First-principles data

MoSi2-type Al₂Fe
functional: DFT-PBE
theoretical gap between filled and empty levels: 0.055 eV

ordered Ga₀.₅Al₀.₅As (P3m1, No. 156), Cd_Ga (site 3 of 3), on 1 of 9 sublattice sites
functional: DFT (LDA)
theoretical gap between filled and empty levels: 0.000 eV

SiSe2 (C2/c), Fe substituting for Si, 1 in 12
functional: hybrid DFT (HSE06)
theoretical gap between filled and empty levels: 0.774 eV
net spin moment of the cell: 4 μB
largest spin moment on one atom: 3.502 μB

2H-molybdenum(IV) telluride (P6₃/mmc, No. 194), Bi_Mo, on 1 of 8 sublattice sites
functional: DFT (LDA)
theoretical gap between filled and empty levels: 0.000 eV